DFT results

compound, space group, theory, result
BaSrPtZn, Amm2, DFT (r2SCAN), E_f -0.59 eV per atom
SmNi4As2, P4_2/mnm, DFT (r2SCAN), E_f -0.64 eV per atom
ordered Sr0.2Ca0.8O, C2/m, DFT (r2SCAN), "κ_lat along the a axis at 600 K from the phonon Boltzmann equation in r2SCAN 3.81 W/m·K; r2SCAN lattice thermal conductivity κL in the b direction at 600 K from the phonon Boltzmann equation 4.58 W/m·K; κL along c at 600 K (r2SCAN-BTE) 3.42 W/m·K; Λ at κ_cum/κL = 0.5 (r2SCAN phonon BTE, 600 K) 14.3 nm; isotopically pure average lattice thermal conductivity at 600 K (r2SCAN, BTE) 3.80 W/m·K; four-phonon scattering fraction for heat-carrying modes at 600 K from the Boltzmann transport equation with r2SCAN 12.4 %"
Ag2Al2SeS3, C2, B3LYP, magnetization M 0.00 Bohr magnetons per atom